Computed values

We ran r²SCAN on RhNiCu2 (space group Pmm2, orthorhombic) and found that its length of lattice vector a is 2.603 Å, its b-axis length is 3.555 Å, its c is 5.171 Å, its density ρ is 10.02 g/cc, its average nearest-neighbor distance is 2.521 Å and its Rh–neighbour distance averaged over the 12 closest atoms is 2.577 Å. We ran HSE06 on ordered MgS0.8Te0.2 (space group I-4m2, tetragonal) and found that its length of lattice vector a is 4.137 Å, its c is 28.77 Å, its density ρ is 2.546 g/cc, its average nearest-neighbor distance is 2.497 Å, its d_min(Te–first shell) is 2.731 Å and its maximum first-shell bond length around tellurium is 2.731 Å.